## In3Sc2GaN6 (space group P3m1)
PET-OMat-S (machine-learned potential) results
shear modulus (Hill average): 85.35 GPa
Young's modulus (Hill average): 220.3 GPa
elastic constant C11: 317.4 GPa
elastic constant C12: 129.4 GPa
elastic constant C13: 87.14 GPa
elastic constant C33: 336.3 GPa

## Cd2KCsP2 (space group P-3m1)
PET-OMat-S (machine-learned potential) results
shear modulus (Hill average): 17.53 GPa
Young's modulus (Hill average): 43.30 GPa
elastic constant C11: 76.52 GPa
elastic constant C12: 26.85 GPa
elastic constant C13: 7.71 GPa
elastic constant C33: 34.32 GPa

## NiAgTe (space group F-43m)
PET-OMat-S (machine-learned potential) results
shear modulus (Hill average): 18.64 GPa
Young's modulus (Hill average): 52.20 GPa
elastic constant C11: 114.0 GPa
elastic constant C12: 74.11 GPa
elastic constant C44: 17.82 GPa
Poisson's ratio (Hill average): 0.401

## CaBaGe4Se10 (space group P1)
SevenNet-l3i5 (machine-learned potential) results
shear modulus (Hill average): 10.04 GPa
Young's modulus (Hill average): 26.34 GPa
Poisson's ratio (Hill average): 0.312
longitudinal speed of sound in a polycrystal: 2.849 km/s
transverse speed of sound in a polycrystal: 1.490 km/s
elastic Debye temperature: 161.8 K